Crystal, System, Functional, Result
gaseous InMe(OAc), name: (acetato)(methyl)indium, ωB97M-V//ωB97X-D3(BJ), In 5s share of the extra electron's orbital in the relaxed anion 33 %; In 5p share of the extra electron's orbital in the relaxed anion 29 %; C 2p share of the extra electron's orbital in the relaxed anion 25 %; share of the extra electron's orbital in the relaxed anion that lies outside the free atoms' occupied shells 4 %; root-mean-square radius of the extra electron's orbital in the relaxed anion 2.2 Å
gaseous In(OMe)3, name: trimethoxoindium, ωB97M-V//ωB97X-D3(BJ), In 5s share of the extra electron's orbital in the relaxed anion 35 %; In 5p share of the extra electron's orbital in the relaxed anion 29 %; O 2p share of the extra electron's orbital in the relaxed anion 23 %; share of the extra electron's orbital in the relaxed anion that lies outside the free atoms' occupied shells 5 %; root-mean-square radius of the extra electron's orbital in the relaxed anion 2.0 Å